Crystal; Symmetry; System; Functional; Remark; Result
Ag2Sn3GeAs6; P1; -; MACE-MPA-0 (machine-learned potential); -; "arithmetic mean of the Voigt and Reuss shear moduli 11.07 GPa; aggregate Young's modulus Y (VRH) 30.68 GPa; Poisson's ratio νH in the Hill approximation 0.386; aggregate compressional wave velocity VP 3.292 km s⁻¹; shear sound speed (polycrystalline) 1.418 km s⁻¹; Debye characteristic temperature from elastic data 158.0 K"
MgCo2Sn; P4/mmm; -; LDA; -; formation energy -0.09 eV/atom
IrCoCu2Al6; P3m1; -; SCAN; doubtful: it includes the strain energy of another functional's geometry; formation energy -0.59 eV/atom
Mg2CrN3; No. 15; same cell size and shape as Mg2WN3; HSE06; -; magnetization M 0.17 μB/atom
Mo2IrO6; No. 164; pressure: 10 GPa; LDA; not the ground state; "DOS within ~0.2 eV of EF 0.462 states/eV per atom; degree of spin polarisation around EF -45.49 %; maximum spin magnetic moment on a single atom 1.532 μ_B"
V2Ru; No. 164; -; r2SCAN; -; mean atomic volume 13.2 A^3/atom
IrAsTe; Pca21; -; HSE06; -; "strong optical absorption onset E_onset at 10 μm⁻¹ 2.441 eV; reflectivity at 589 nm 39.40 %; index of refraction at 589 nm 4.371; optical constant k at λ = 589 nm 0.080; index of refraction at 193 nm 2.086; optical constant k at λ = 193 nm 2.589"
IrNi7; No. 225; -; PBEsol; -; "single-crystal elastic constant C44 152.3 GPa; maximum spin magnetic moment on a single atom 0.778 μ_B; Poisson's ratio νH in the Hill approximation 0.301; aggregate compressional wave velocity VP 5.839 km s⁻¹; shear sound speed (polycrystalline) 3.115 km s⁻¹; Debye characteristic temperature from elastic data 466.8 K"